## TiO2, (101)-cut slab, thickness ≈ 10 Å
LDA results
electron affinity χ: 4.88 eV

## cubic MgCd3O4 (#221)
HSE06 results
remark: doubtful: it includes the strain energy of another functional's geometry
formation energy referenced to the Fm-3m phases of CdO and MgO: 101.3 meV atom⁻¹

## orthorhombic ZrTi2N3 (#71), (001) surface, 9.3 Å thick film
PBE results
avg. NN distance rNN: 2.104 angstrom
slab thickness d between the centres of the outermost atoms: 7.727 angstrom
smallest interatomic separation: 2.033 angstrom

## R-Nb2O5 (C2/m), (100) surface, 19.3 Å film
PBEsol results
E_surf: 0.72 J/m²